First-principles data

Compound	System	Method	Remark	Result
amorphous HfO2 with 6.7 OH per nm²	HfCl4 adsorbed on a full inhibitor layer of 1,2,4-triazole (bound by triazole + OH* → C2H2N3* + H2O; 4.2 per nm²), 1.19 nm² cell	r2SCAN+rVV10	one patch of a glass that a learned potential made	d_min(Hf_molecule–N_inhibitor) 2.35 Å; vertical position of the precursor's Hf atom relative to the topmost non-hydrogen atom of the unperturbed layer, positive above 1.2 Å; net Bader charge of the adsorbed molecule -0.06 e
bare (100) face of TiN	MoO2Cl2 adsorbed on a full inhibitor layer of methanethiol (bound by MeSH → CH3S* + ½ H2; 6.2 per nm²), in-plane cell area 1.78 nm²	rev-vdW-DF2//r2SCAN+rVV10	not checked against measurements; it binds more strongly between the inhibitors; its electronic state is in doubt	molecular adsorption energy (negative if bound) -0.47 eV